{"compound": "hydroxylated rutile SnO₂(110) (4.7 terminal OH nm⁻², 4.7 bridging OH nm⁻²)", "system": "reaction O-Sn(NMe2)3* + O → O-SnO(NMe2)2* + NMe2 (ligand's substitution by a radical; following O-H* + Sn(NMe2)4 → O-Sn(NMe2)3* + HNMe2; the grafted Sn is bonded to one O and one OH of the surface), surface supercell of 1.29 nm²", "method": "RPBE//r²SCAN+rVV10", "remark": "not checked against measurements; sensitive to the slab's thickness; the starting surface has a lower form", "E(separated products) − E(separated reactants) [eV]": -2.21}